We ran HSE06 on Nb3V2O8 [P-1] and found that its calculated electronic band gap is 0.2 eV.
When GdB2C [Pbam] (temperature: 300, mass of: Gd, mass: 45.0) is calculated with Boltzmann equation in PET-OMat, on a structure that the potential relaxed and DFT didn't, with Gd's mass set to 45 (remark: without scattering by electrons or spins; metallic, and in good metals electrons carry most of the heat; the lattice part leaves out scattering by electrons, so may be too high), the average lattice thermal conductivity at room temperature from the Boltzmann transport equation (machine-learned potential, mass of one element changed) is 38.89 W m-1 K-1, the phonon thermal conductivity κph in the best heat-conducting direction at room temperature with the mass of one atomic species altered (Boltzmann transport, machine learning interatomic potential) is 44.20 W m-1 K-1, the lattice thermal conductivity along the least conductive direction at room temperature (BTE, machine-learned potential, atomic mass of one element changed) is 32.23 W m-1 K-1, the ratio of maximum to minimum directional lattice thermal conductivity at room temperature from the Boltzmann transport equation with a machine learning potential and a modified atomic mass for one element is 1.37, the average isotopically pure lattice thermal conductivity at room temperature (BTE, machine-learning potential, atomic mass of one element changed) is 42.17 W m-1 K-1 and the phonon BTE thermal conductivity in the a direction at room temperature from an ML potential with a modified mass for one atomic species is 44.20 W m-1 K-1.
When a (112)-oriented surface of Ti4Fe4La8GeAsP2N12 [Pmm2] is calculated with r2SCAN, the surface formation energy is 1.2 J/m².
We ran r2SCAN on Bi3InAu4HfCa3 [P-43m] and found that its density is 9.71 g/cm3, its energy of cohesion is 3.56 eV/atom and its DOS at EF is 0.204 per eV per atom.